DFT results

formula	symmetry	theory	formation enthalpy [eV per atom]
orthorhombic PdBa3Na2	Cmmm, orthorhombic	DFT (r2SCAN)	-0.23
K2AgPbBr5	Cmc21	r²SCAN+rVV10	-1.33
orthorhombic ZrPuLiS4	Imma, orthorhombic	DFT (r2SCAN)	-1.88
orthorhombic Au5Pd5Sr2	Pmmm, orthorhombic	DFT (r2SCAN)	-0.54
triclinic V5Li9Si2O16	P-1, triclinic	r²SCAN+U	-2.56
orthorhombic Sn3Zn3La2	Pmmm, orthorhombic	DFT (r2SCAN)	-0.41
NiZn2	Cmcm	DFT (r2SCAN)	-0.19
orthorhombic HgBa2S3	Pnma, orthorhombic	r²SCAN+rVV10	-1.76
trigonal In2MgLa3	P-3m1, trigonal	DFT (r2SCAN)	-0.49
SrLuCuSeS2	Cmcm	DFT (r2SCAN)	-1.84
monoclinic C12H14Br2SiZr	C2/c, monoclinic	r²SCAN+rVV10	-0.24
monoclinic NaCu2(SO4)2(OH)·H2O	Cm, monoclinic	DFT (r2SCAN)	-1.33
Ca4PtAu2	R-3m	DFT (r2SCAN)	-0.78
monoclinic C13H15CuN3O5	Pc, monoclinic	r²SCAN+rVV10	-0.33
tetragonal Sn2RbBrCl4	I4/mcm, tetragonal	r²SCAN+rVV10	-1.44
orthorhombic SnIn2Rh2NiLa3	Amm2, orthorhombic	DFT (r2SCAN)	-0.77
rhombohedral VCr3Mg2S8	R-3m, rhombohedral	DFT (r2SCAN)	-1.26
monoclinic Ga2Pd8Fe	C2/m, monoclinic	DFT (r2SCAN)	-0.37
C3H2O4	P41212	r²SCAN+rVV10	-0.79
monoclinic Au2IrLa4	C2/m, monoclinic	DFT (r2SCAN)	-0.75
orthorhombic Zn7Co5Zr	Imm2, orthorhombic	DFT (r2SCAN)	-0.13
monoclinic GaCaGe3	P2_1/m, monoclinic	DFT (r2SCAN)	-0.27
monoclinic ThPb3Na2Se6	C2/m, monoclinic	r²SCAN+rVV10	-1.20
rhombohedral Sn2KP2	R-3m, rhombohedral	r²SCAN+rVV10	-0.33
monoclinic KSbCl6	C2/c, monoclinic	r²SCAN+rVV10	-1.33
monoclinic VCuTe2	P2_1/m, monoclinic	DFT (r2SCAN)	-0.41
BaRuRhP2	I-4m2	DFT (r2SCAN)	-1.13
PtAsTe4	C2/m	r²SCAN+rVV10	-0.17
orthorhombic Ga3Zn2Zr	Cmmm, orthorhombic	DFT (r2SCAN)	-0.29
tetragonal BiPd6Ti	P4/mmm, tetragonal	DFT (r2SCAN)	-0.43
hexagonal InTlHf4C2	P-6m2, hexagonal	DFT (r2SCAN)	-0.77
monoclinic PdAsSe	P2_1/c, monoclinic	DFT (r2SCAN)	-0.36